DFT-PBEsol gives BaSrCdPBi in Cmc21 a shear modulus (Hill average) of 22.25 GPa, a Young's modulus (Hill average) of 55.70 GPa, a Poisson's ratio (Hill average) of 0.252, a longitudinal speed of sound in a polycrystal of 3.316 km/s, a transverse speed of sound in a polycrystal of 1.911 km/s and an elastic Debye temperature of 200.1 K.
hybrid DFT (HSE06) predicts that Mn replacing Mg (Mn_Mg) in geikielite (TiMgO₃) in #148 (1 in 8) (remark: doubtful: it includes the strain energy of another functional's geometry) has a substitution energy of 1.83 eV.
DFT (r2SCAN) predicts that Br replacing Cl (Br_Cl) (next to 1 Cu) in CuPdCs₂Cl₆ in #139 (1 in 24) has a lattice constant a of 7.141 Å, a lattice constant c of 10.12 Å, a mean distance from the doped site to its nearest neighbour of 2.388 Å and a change in volume per atom of 0.652 %.
hybrid DFT (HSE06) predicts that a (110)-oriented NbTi surface in #139 (14.7 Å film) has a computed band gap of 0.00 eV.
DFT-PBEsol predicts that K replacing Ba (K_Ba) in Ti₂LaBaO₅ in #123 (1 in 4) has a substitution energy of 1.14 eV.
DFT (LDA) gives a neutral O vacancy (next to 4 Sc) in SrSc2O4 in Cmcm (42-atom cell, from the pure elements) (remark: doubtful: it includes the strain energy of another functional's geometry) a formation energy of 7.27 eV.
DFT-PBEsol gives SnIn₂Rh₂ in #164 a volume of 18.8 Å³/atom.
PET-OMat-S (machine-learned potential) predicts that a neutral vacancy on the La sublattice (V_La) (next to 4 Al and 4 Mg) in Al₂La₃Mg in #164 (48-atom cell, from the pure elements) has a formation energy of 1.23 eV.
MACE-MPA-0 (machine-learned potential) predicts that Zn₂Ru₂YC in #123 has a shear modulus (Hill average) of 68.66 GPa, a Young's modulus (Hill average) of 180.6 GPa, an elastic constant C11 of 288.0 GPa, an elastic constant C12 of 117.7 GPa, an elastic constant C13 of 107.3 GPa and an elastic constant C33 of 236.1 GPa.
hybrid DFT (HSE06) gives Co2V2O7 in C2/m a lattice constant a of 6.471 Å, a lattice constant b of 8.526 Å, a lattice constant c of 4.935 Å, a density of 4.152 g/cm³, a mean distance to the nearest neighbour of 1.766 Å and a β of the conventional cell of 103.0 °.
DFT (r2SCAN) gives a (10-10)-oriented Zn₂RuZr₃ surface in #164 (12.0 Å film) a computed band gap of 0.00 eV.
r2SCAN+D3(BJ) gives a (100)-oriented GaAuMg₆ surface in #139 (12.3 Å film) a work function of 3.85 eV.